Computed values

Task: estimate the HSE03 result for the (110) face of NiCoSi [Pnma] (4.4 Å slab).
Answer: density of states within about 0.2 eV of the Fermi level 0.263 states/eV per atom, spin polarisation near the Fermi level 45.94 % and largest spin moment on one atom 1.890 μB

Task: estimate the r2SCAN meta-GGA result for EuBrI [Pnma].
Answer: largest spin moment on one atom 6.609 μB

Q: What does r2SCAN meta-GGA give for the (11-20) face of Al2SrH2 [P-3m1] (9.0 Å slab) (remark: doubtful: it includes the strain energy of another functional's geometry)?
A: The surface energy is 1.2 J/m2.

Q: What does DFT-LDA give for the (100) face of Ni2YLa2B2N3 [I4/mmm] (3.6 Å slab)?
A: The theoretical band gap is 0.0 eV.

Q: What does DFT-LDA give for the (10-10) face of Hg2U [P6/mmm] (4.4 Å slab)?
A: The surface energy is 1.2 J/m2.

Q: What does DFT (PBEsol) give for the (001) face of Zn4Ag [I4/mmm] (9.6 Å slab)?
A: The surface energy is 1.2 J/m2.

Task: estimate the DFT (PBEsol) result for Heusler InAu2Pr.
Answer: density of states within about 0.2 eV of the Fermi level 2.470 states/eV per atom, mean Fermi velocity 1.409 10⁵ m/s, spin polarisation near the Fermi level 78.43 % and largest spin moment on one atom 1.926 μB

Task: estimate the r2SCAN meta-GGA result for the (110) face of Sn6In5 [C2/m] (16.2 Å slab).
Answer: surface energy 0.4 J/m2

Task: estimate the PET-OMat-S (machine-learned potential) result for Sr2Pb [Pnma].
Answer: formation energy -0.5 eV/atom

Task: estimate the r2SCAN meta-GGA result for neutral Sn on the Ge site (Sn_Ge) (site 4 of 5) in SnGe7Se7Te [Pmm2] (32-atom simulation cell, with respect to the elemental phases).
Answer: formation energy -0.2 eV

Task: estimate the DFT (PBEsol) result for BaPt2GeBi [P2_1/m].
Answer: formation energy -0.7 eV/atom

Task: estimate the HISS result for the (11-20) face of ReZnF6 [R-3] (10.3 Å slab).
Answer: theoretical band gap 4.1 eV